First-principles data

1. C6H3I2NSe3 (P-1): HSE06+D3 calculated band gap 0.96 eV
2. Co4Cu5Ni (P2/m, #10), +0.8% axial strain in the [100] direction: r²SCAN average DOS within approximately ±0.2 eV of the Fermi level 0.652 states/eV per atom, spin polarization near the Fermi level -54.98 %, maximum local spin moment 1.930 Bohr magnetons, E_strained − E_unstrained 0.440 meV/atom, uniaxial tensile stress (negative in compression) 1.669 GPa
3. MoAgPt (Cmmm, #65): BEEF-vdW formation enthalpy 0.13 eV atom⁻¹
4. MnFeCo3PtNi2 (P2/m, #10), ε_biax = +3.6% in the (001) plane: PET-OMat-S (machine-learned potential) atomic volume 12.4 Å3/atom
5. TiWCSi (R3m, #160), (0001) plane strained biaxially by +2.4%, remaining dimensions unchanged: r²SCAN average DOS within approximately ±0.2 eV of the Fermi level 0.651 states/eV per atom, Fermi velocity averaged over the Fermi surface 3.646 10⁵ m/s, E_strained − E_unstrained 16.38 meV/atom, average in-plane stress (tensile positive) 8.256 GPa
6. Cd6S5Te (R3, #146), external pressure of 3 GPa: HSE calculated lowest direct bandgap 2.027 eV
7. Ta2TiSiC4 (P3m1), P3m1 order with 10% unlike pairs: v2-sregTM (remark: doubtful: the average over energy may be far from the value at the Fermi level itself, and can even change the other way) average DOS within approximately ±0.4 eV of the Fermi level 0.310 states/eV per atom
8. HfTi3C3Si (R3m, #160): HSE atomic volume 12.1 Å3/atom